With r²SCAN with a full core hole, we obtain for the O atom (of those within 4 Å) whose 1s level changes most at an O vacancy (charge +2) in amorphous In-Ga-Zn oxide (In:Ga:Zn = 1:3:6) (remark: such values missed their lab check; a learned potential made the glass; some sites aren't minima in HSE06; some sites include a lasting rearrangement of the glass) a mean O K-edge NEXAFS onset of the 4 sites having 1 In, 1 Ga and 2 Zn as bonded neighbours (threshold of 0.25 Mb, spectra broadened by 1 eV and calibrated to the experimental peak of ZnO) of 532.18 eV, an O K-edge XAS centroid (528–548 eV, 1 eV broadening, calibrated to the measured ZnO peak, averaged over 17 sites) of 538.58 eV, a center of gravity of the O K-edge absorption spectrum between 528 and 548 eV (broadened by 1 eV, calibrated against the measured peak of ZnO, lowest of 17 sites) of 538.16 eV, a max E_centroid across 17 sites for O K-edge XAS (528–548 eV, 1 eV broadening, calibrated on the measured ZnO peak) of 539.08 eV, a 1-sigma spread of the intensity-weighted mean energy of the O K-edge absorption over 17 sites of 0.25 eV and an O K-edge XAS centroid (528–548 eV, 1 eV broadening, calibrated to the measured ZnO peak), averaged over the 3 sites bonded to 2 Ga and 1 Zn of 538.66 eV. With LDA, we obtain for Sr and Zr co-doped wurtzite GaN (12.5% and 12.5% of cation sites, respectively) (relaxed lattice parameters and positions (zero stress), one Ga36Sr6Zr6N48 SQS, no configurational averaging) (remark: the same calculation in r2SCAN+rVV10 missed its lab check) an εxx^∞ (x ⊥ c) of 6.53 and a high-frequency relative permittivity ε∞ along c of 6.66. Calculations on gaseous InMe2(OSiMe3)⁻ (doublet, anion of: dimethyl(trimethylsiloxo)indium) with ωB97X-D3(BJ) yield a zero-point vibrational energy (ZPVE) of 5.015 eV. Calculations on Ge–Si bond cleavage in GeH2(SiH3)-SiH3 (a cluster model of SiGe) by HF in aqueous solution (3 additional explicit water molecules, 1 M etchant, direct pathway without adduct formation) with r²SCAN-D4/SMD//B3LYP-D4 (remark: this method missed its lab check; ωB97M-V's barriers for Ge and SiGe are far above those from measured etch rates) yield a ΔG‡(25 °C, largest rise from reactants or any earlier minimum) of 169.3 kJ mol⁻¹ and a per-bond log10 TST rate (rate in s⁻¹) for 1 M etchant at T = 25 °C of -16.9. With r²SCAN, we obtain for the Σ59 (3 3 10)[1-10] symmetric tilt grain boundary in bcc Nb (remark: not checked against measurements; may depend on the cell's size) a work of separation of the interface of 3.88 J/m^2. With r²SCAN+rVV10//rev-vdW-DF2, we obtain for the reaction BOC(CF3)(CHC(CF3)(O))* → hfac* + B* on Ir(211) (hfac: hexafluoroacetylacetonate) (remark: not checked against measurements) an energy change of the surface reaction, each species adsorbed on its own of 0.30 eV. Calculations on the initial uptake of WCl5 after the inhibitor acetylacetone (enol) (100 Pa; a layer with a one-molecule gap in each cell wherever it stays) on bare TiN(100) vs. amorphous SiO2 (4.1 OH nm⁻²) (gas-phase precursor at a pressure of 10 Pa) with transition-state theory on optB88-vdW//r²SCAN+rVV10 (no better than guessing on published processes) (remark: r2SCAN+rVV10 missed its lab check on sticking probabilities; first steps on ideal surfaces, not a film's selectivity; one patch of a glass that a learned potential made; the slab has a lower form; this approach missed its lab check on selectivity; uptake on TiN(100) may be too high) yield a log10 of the uptake rate ratio, TiN(100) versus SiO2, 250 °C of 0.1, a log10 of the uptake rate ratio, TiN(100) versus SiO2, 400 °C of 0.7 and a log10 of the uptake rate ratio, TiN(100) versus SiO2, 550 °C of 1.2. Calculations on the gas-phase dissociation WF4Cl2 → WF3Cl2 + F with ωB97M-V//ωB97X-D3(BJ) (remark: not checked against measurements) yield a BDE(0 K) of 4.23 eV. With HISS, we obtain for N_O in amorphous In-Ga oxide (In:Ga = 1:1) (O site, pre-defect bonds 1.84/1.85 Å to Ga and 2.18 Å to In, EF = EC, vs. ½N2 and ½O2) (remark: a learned potential made the glass; not checked against measurements, and a related check on crystals missed; one site in one model) a formation energy in charge state +1 of 6.93 eV and a formation energy in charge state -1 of 3.47 eV. Calculations on adsorbed Rh(CH3)(CO)2 on Rh(211) with optB88-vdW//rev-vdW-DF2 (remark: the same calculation in rev-vdW-DF2 missed its lab check) yield a ΔEf [Rh(s), CH4(g), H2O(g), H2(g) reference] of 1.93 eV. Calculations on the initial uptake of HfCl4 after the inhibitor (dimethylamino)trimethylsilane (100 Pa; a layer with a one-molecule gap in each cell wherever it stays) on Cl-Si(100) (2×1, singly terminated dimer atoms) relative to a-SiO2 at a surface OH coverage of 4.1 nm⁻² (gas-phase precursor at a pressure of 10 Pa) with transition-state theory on HSE06-D3(BJ)//r²SCAN+rVV10 (no better than guessing on published processes) (remark: r2SCAN+rVV10 missed its lab check on sticking probabilities; first steps on ideal surfaces, not a film's selectivity; one patch of a glass that a learned potential made; the limits are for a further step that takes 1 s or no time; the slab has a lower form; this approach missed its lab check on selectivity; uptake on Cl-terminated Si is rough; uptake on SiO2 may be too high) yield a lower-limit uptake-rate ratio of chlorine-passivated silicon to SiO2 at 150 °C (log10 scale) of -36.3, a lower-limit uptake-rate ratio of chlorine-passivated silicon to SiO2 at 250 °C (log10 scale) of -31.7, a log₁₀ of the Cl-terminated Si to SiO2 uptake-rate ratio at 150 °C (upper limit) of -26.7 and a log₁₀ of the Cl-terminated Si to SiO2 uptake-rate ratio at 250 °C (upper limit) of -21.7. With r²SCAN-D4//ωB97X-D3(BJ), we obtain for the gas-phase dissociative ionization e⁻ + BH2(NHtBu) → BH2 + NHtBu⁺ (rearranged) + 2 e⁻ (remark: not checked against measurements) a 0 K thermochemical limit for the reaction of 10.58 eV. Calculations on the reaction O-[C3H9Si]* + MoOF4 → O-MoOF3* + [C3H9Si]F at a full inhibitor layer of (dimethylamino)trimethylsilane (bound by SiMe3(NMe2) + H* → SiC3H9* + C2H7N; 2.7 per nm²), less one molecule per cell, on amorphous Al2O3 with 7.2 OH per nm² (1.11 nm² cell, gas at 10 Pa) with transition-state theory on optB88-vdW//r²SCAN+rVV10 (remark: not checked against measurements; an unconfirmed saddle; one patch of a glass that a learned potential made; the slab has a lower form; with estimated vibrations) yield a lg(k/s⁻¹) for the reaction starting from the adsorbed state, 400 °C of 4.7. With LC-ωPBE-D3(BJ)/SMD//B3LYP-D4, we obtain for the aqueous reaction HF + H10N6OSi4 (SMILES O[Si]12N[SiH]3N[SiH](N[SiH](N3)N1)N2) → H11FN6OSi4 (SMILES N[SiH]1N[SiH]2N[SiH](N1)N[Si](O)(F)N2) (pure water as a continuum only, non-dissociated solutes at 1 mol/L) (remark: checked against only a few measurements; the continuum hydrates HF too weakly) a Gibbs free energy of reaction at 25 °C of -120.7 kJ mol⁻¹. With LC-ωPBE + transition-state theory with a kT/h prefactor, we obtain for a Si dangling bond back-bonded to three C atoms near the Al2O3/4H-SiC(0001) interface (0.8 Å into the 4H-SiC from interface 1, the Si face, (0001), of 4H-SiC against Al2O3, total charge 0, reaction: Si• + H2O → Si-OH + H) (remark: one path at one site in one model; an end point may not be fully relaxed; more than one step, with one saddle converged; not checked against measurements) a log10(kf/s⁻¹) with zero-point energy correction at 125 °C of 4.8 and a log10(kf/s⁻¹) with zero-point energy correction at 400 °C of 8.4. With r²SCAN, we obtain for O substituting for As (O_As) in cubic BAs (net charge +1, off-centre O in the optimised geometry) an O displacement from the ideal lattice site of 0.57 Å. Calculations on 4-atom titanium cluster on the (110) surface of tantalum (most stable 3D or vertical isomer) with r²SCAN+rVV10 (remark: its magnetic state differs between methods) yield a smallest Ti-Ti separation within the cluster of 2.70 Å, a d_min to surface Ta of 2.62 Å, a net Bader charge of the cluster of 1.50 e, a total Hirshfeld spin moment of the cluster of 5.7 Bohr magnetons and a cluster–support adhesion energy, E_adh (gas-phase cluster fixed in the adsorbed geometry as reference, positive for binding) of 10.78 eV. Calculations on an O atom (neighbours Zn at 1.90 Å (which has 4 O), In at 2.12 Å (5 O), Zn at 2.17 Å (5 O), In at 2.18 Å (6 O)) in indium zinc oxide (amorphous, 1 In per 3 Zn) (quenched sample no. 3, free of defects) with LAK ΔSCF on r²SCAN geometries (remark: not checked against measurements; a learned potential made the glass) yield a ΔBE(O 1s) relative to the O mean in the defect-free film of 0.24 eV. Calculations on Sn migration by the vacancy mechanism in NiSi [Pnma] (on Si's site, paired with a vacancy of Si, axes b < a < c) with optB86b-vdW on r²SCAN geometries (remark: not checked against measurements; an upper bound; activation energies built on it missed their lab check) yield an activation energy for migration in the [010] direction of 1.49 eV, an upper bound on the barrier to 3D long-range migration, Em of 1.71 eV and an E_saddle,max (solute hops) − E_min (solute–vacancy pair) of 0.57 eV. Calculations on an N atom (in C6H18HfN3; bonded to 2 C and Hf; one of 2 alike) of the adsorbed product of the step Hf(NMe2)4 → Hf(NMe2)3* + NMe2* on O-precovered Ru(0001) (0.25 ML, hcp sites, 2×2) (adsorbate coverage of 0.99 per nm²) with r²SCAN on r²SCAN+rVV10 geometries (remark: the product may have lower forms) yield an initial-state Bader charge of N (no core hole) of -1.27 e and a peak-to-peak variation of the initial-state nitrogen 1s shift among like atoms of 0.11 eV. With transition-state theory on optB88-vdW//r²SCAN+rVV10, we obtain for the reaction iPrOH → C3H7O* + H* (by C-H scission, with the H going to the surface's N; iPrOH = isopropanol) on clean (100) surface of TiN (1.16 nm² slab cell, gas phase at 10 Pa) (remark: r2SCAN+rVV10 missed its lab check on sticking probabilities; its electronic state is in doubt; with estimated vibrations) a lg(k/s⁻¹) for the reaction starting from the adsorbed state, 250 °C of 1.4. With RPBE on rescaled r²SCAN geometries, we obtain for the Mn-F complex (substitutional Mn and off-center substitutional F on two Al sites) in Al [Fm-3m, no. 225] (108-site supercell, pair separation 4.40 Å, lattice-site separation 4.88 Å, 1 common host neighbor, F coordinated by 3 Al) (remark: the same calculation in r2SCAN missed its lab check on indium's pairs in Cu and Ag; takes r2SCAN's k-mesh correction, which is too large for this functional; may include binding to the vacancy beside F; may not be converged with the k-mesh) a binding energy of the complex (positive if association is favoured) of 0.064 eV. Calculations on the gas-phase dissociation TiMe → Ti + CH3 with PBE0-D3(BJ)//ωB97X-D3(BJ) (remark: not checked against measurements; a ground state's spin is unsure) yield a BDE(0 K) of 2.48 eV. With HSE, we obtain for wurtzite GaN with Sr on 12.5% of the cation sites and Hf on 12.5% of the cation sites (stress-free, one quasi-random Ga36Sr6Hf6N48 cell, single domain) (remark: the same calculation in r2SCAN+rVV10 missed its lab check) a piezoelectric charge constant d33 of 5.6 pm/V, a piezoelectric charge constant d31 of -2.6 pm/V, a piezoelectric charge constant d15 of -3.8 pm/V and an effective piezoelectric coefficient d33,f of a clamped film along c of 3.58 pm/V.